{"formula": "Ca2ScNbSi2O10", "sg": "P-1, #2", "xc": "PBE0", "volume [Å³/atom]": 12.2}
{"formula": "PbTe2 (lead telluride)", "sg": "I4/mcm, #140", "xc": "r2SCAN+rVV10", "bulk modulus [GPa]": 44}
{"formula": "HgAl2GeAs4", "sg": "I-42m, #121", "case": "temperature: 300", "xc": "DFT (r2SCAN)", "lattice thermal conductivity in its best direction at 300 K by the Boltzmann equation in r2SCAN [W/(m K)]": 6.73, "mean lattice thermal conductivity with one isotope of each element at 300 K by the Boltzmann equation in r2SCAN [W/(m K)]": 6.36, "share of the heat-carrying phonons' scattering that is by four-phonon collisions at 300 K by the Boltzmann equation in r2SCAN [%]": 17.8, "free path beyond which half of the heat is carried at 300 K by the Boltzmann equation in r2SCAN [nm]": 71.7, "lattice thermal conductivity along a at 300 K by the Boltzmann equation in r2SCAN [W/(m K)]": 6.73, "lattice thermal conductivity along b at 300 K by the Boltzmann equation in r2SCAN [W/(m K)]": 6.73}
{"formula": "(001)-oriented Ag2HgGeTeSe3 surface", "sg": "Cm, #8", "xc": "r2SCAN+rVV10", "surface energy [J/m2]": 0.35}